First-principles data

When the reaction BuSH → SBu* + H* (by S-H scission; BuSH = butanethiol) on bare CoSi2(111), ending in a Si-Co-Si trilayer (1.10 nm² cell) is calculated with rev-vdW-DF2//r2SCAN+rVV10 (remark: r2SCAN+rVV10 missed its lab check on barriers), the activation barrier (from the adsorbed state) is 0.45 eV and the transition-state energy (relative to the separated reactants) is -0.66 eV.